Simulation summary

reaction [Cu(NH2OH)(H2O)3]⁺ ⇌ [Cu(NH2OH)(OH)] + 2 H2O + H⁺ in aqueous solution, ligand, in any protonation state: hydroxylamine by ωB97M-V/C-PCM//B3LYP-D4 with no outer waters and a literature proton hydration energy (remark: the same calculation in ωB97M-V/SMD missed its lab check) -> negative base-10 logarithm of the acid dissociation constant at 25 °C 7.0
an O vacancy with added F near the interface of amorphous Al2O3 on bixbyite In2O3(001), 7.3 Å into the bixbyite In2O3 from interface 1 by HISS (remark: one site in one model; shallow levels aren't counted) -> charge state stable throughout the bixbyite In2O3 bandgap 1 e
gas-phase reaction CoCl → Co + Cl by a collision-limit estimate on PBE0-D3(BJ) (remark: not checked against measurements) -> log10 of an upper bound on the high-pressure rate constant in s⁻¹ at 200 °C -23.7, log10 of an upper bound on the high-pressure rate constant in s⁻¹ at 300 °C -17.0, log10 of an upper bound on the high-pressure rate constant in s⁻¹ at 400 °C -12.2
ionizing collision of an electron with a free NHBr molecule producing NBr + H⁺ + 2e by r²SCAN-D4//ωB97X-D3(BJ) (remark: not checked against measurements) -> 0 K thermochemical threshold energy 16.91 eV
indium gallium zinc oxide InGaZnO4 (P2/m, no. 10), V_In, Ga and Zn ordered in rows, charge -2, spin 1/2, on the In site with 6 O at a mean 2.19 Å, about Cs symmetry, nucleus: Ga with 5 O at 1.86 to 2.21 Å, 4.62 Å from the atom with the most spin, mean of 2 alike by PBEsol on HSE06 geometries (remark: the isotropic part lacks core polarization) -> A_iso(⁶⁹Ga) -8.89 MHz, b(⁶⁹Ga) (axial hf term, A∥ = a + 2b) 0.32 MHz
Mo(CO)6 adsorbed on the clean RuAl(110) surface, non-dissociative adsorption, θ = 1.00 nm⁻² by r²SCAN+rVV10 (remark: at best metastable, as a reacted form is lower in r2SCAN+rVV10) -> shortest bond length between an Mo atom of the adsorbate and an Al atom of the surface 2.83 angstrom, shortest bond length between an C atom of the adsorbate and an Ru atom of the surface 1.93 angstrom, shortest bond length between an C atom of the adsorbate and an Al atom of the surface 2.26 angstrom, shortest bond length between an O atom of the adsorbate and an Ru atom of the surface 2.17 angstrom, largest Δr(Mo–C) upon adsorption 0.335 angstrom, largest Δr(C–O) upon adsorption 0.098 angstrom
substitutional titanium (Ti_Zn) with additional hydrogen near the a-Al2O3/a-InGaZn4O7 heterointerface, at a depth of 2.3 Å in amorphous InGaZn4O7 from interface 1 by DFT (r2SCAN) (remark: one site in one model; includes a wider rearrangement of the stack; not checked against measurements) -> reaction energy of passivation with H2 as the atomic reservoir, EF at midgap of amorphous InGaZn4O7 (negative if exothermic) -0.90 eV
PH3 on rutile SnO2(110) with a fluorinated surface of 4.7 terminal and 4.7 bridging F per nm², non-dissociative adsorption, θ = 0.78 nm⁻² by r²SCAN+rVV10 (remark: at best metastable, as a reacted form is lower in r2SCAN+rVV10) -> net Bader charge of the adsorbate 0.21 e, ΔE_vac on adsorption -0.73 eV
amorphous HfO2 on amorphous Al2O3, Hf atom (bonded to 7 O at 2.05 to 2.37 Å; 2.9 Å from the defect's centre; 3.1 Å into the amorphous HfO2 from the interface) at an O vacancy (charge +1; spin moment 1 μB; 1.7 Å into the amorphous HfO2 from the interface) in a stack by PBEsol ΔSCF on HSE06 geometries (remark: atoms' shifts narrowly missed their lab check; one small model of the interface; includes a wider rearrangement of the stack; the carrier is trapped on other atoms nearby; the frozen core made Hf's shifts 21% too large in test molecules) -> initial-state contribution to the Hf 4f core-level shift relative to the same atom without the defect 0.06 eV
bare Ru(0001), reaction [C6H13S]* + Ru(tmm)(CO)3 → [C6H13S]Ru(tmm)(CO)2* + CO (Ru(tmm)(CO)3 = tricarbonyl(trimethylenemethane)ruthenium) at a full inhibitor layer of hexanethiol (bound by HexSH → C6H13S* + ½ H2; 5.7 per nm²), less one molecule per cell,, 1.57 nm² cell, gas at 10 Pa by transition-state theory on rev-vdW-DF2//r²SCAN+rVV10 (remark: not checked against measurements; from a constrained structure, not a true saddle; with estimated vibrations) -> lg(k/s⁻¹) for the reaction starting from the adsorbed state, 250 °C -12.9
Cu2O(100) with 5.6 bridging OH per nm² (a model of copper's native oxide), reaction [C6H6N]* + MoCl5 → Cl* + [C6H6N]MoCl4 at a full inhibitor layer of aniline (bound by aniline + OH* → C6H6N* + H2O; 4.2 per nm²), less one molecule per cell,, 1.43 nm² cell by HSE06-D3(BJ)//r²SCAN+rVV10 (remark: not checked against measurements; a structure isn't fully relaxed; from a constrained structure, not a true saddle; its electronic state is in doubt; the adsorbed precursor is ionized, so this holds only at about one per cell) -> Ea from the adsorbed state 1.91 eV
amorphous In-Zn-O with In:Zn = 1:1, In atom (bonded to 6 O; to 5 O without the defect; 2.71 Å from the defect) at interstitial H (charge -1; as a hydroxyl; nearest metals In at 2.6 Å, In at 2.7 Å, In at 2.7 Å, Zn at 2.9 Å and Zn at 3.1 Å) by DFT (r2SCAN) (remark: such values missed their lab check, which had only other elements; a learned potential made the glass; metals trap two of the electrons, and in HSE06 such forms are almost never as stable as charge +1; includes a lasting rearrangement of the glass) -> ¹¹⁵In NQCC (C_Q) 139 MHz, quadrupole asymmetry parameter η 0.79
β-Si3N4 (P63/m), interstitial Ti, charge +2, spin 1, about S6 symmetry, nucleus: N with 3 Si at 1.77 to 1.78 Å and 1 Ti at 2.39 Å, 2.39 Å from the atom with the most spin, mean of 6 alike by hybrid DFT (HSE06) -> local p-channel spin population (PAW-sphere projection) -0.007 electrons
Al(CH3)3* + MoO2Cl2* → Al(CH3)3Cl* + MoO2Cl* on Mo(321) by optB88-vdW//rev-vdW-DF2 (remark: this method puts whole depositions too far uphill) -> ΔE_rxn (species adsorbed separately) 0.66 eV
gaseous TaCl4(NHMe)⁻, doublet, anion of: tetrachloro(methylamido)tantalum by ωB97X-D3(BJ) -> ZPE 1.607 eV
gaseous GaCl(NC4H8), name: chloro(pyrrolidino)gallium by ωB97M-V//ωB97X-D3(BJ) (remark: not checked against measurements) -> AEA 2.43 eV